First-principles data

* α-cristobalite GeO2, W_Ge center, substituted fraction x = 1/8: OFR2 (remark: doubtful: it includes the strain energy of another functional's geometry) substitution energy 1.75 eV
* kyanite (Al2SiO5), Mo_Si center (site 2 of 2), substituted fraction x = 1/4: r²SCAN+rVV10 total spin magnetic moment of the cell 2 μB, maximum spin magnetic moment on a single atom 1.096 μB
* HfAuAg [#107], H_i^{0} center, 27-site supercell, all Δμ = 0 relative to the elemental phases: SevenNet-0 (machine-learned potential) formation energy 0.10 eV
* Hf2NbGa [#123]: optB88-vdW N(E) within ~0.2 eV of EF 0.991 states/eV per atom, mean carrier speed at the Fermi energy 3.691 10⁵ m/s
* Ti2N(10-11) [#162], 6.5 Å thick film: r²SCAN+D3(BJ) workfunction 2.94 eV
* Y2IrNi(100) [#11], 5.2 Å thick film: optPBE-vdW workfunction 2.96 eV
* TiPt2S2Se4 [#164]: rVV10 N(E) within ~0.4 eV of EF 0.404 states/eV per atom
* Ag2AuGaF6 [C2/m], neutral O interstitial, 30-atom cell: GW (G0W0 from HSE06) computed widest gap in the density of states around EF 2.589 eV, computed energy gap between occupied and unoccupied states 2.589 eV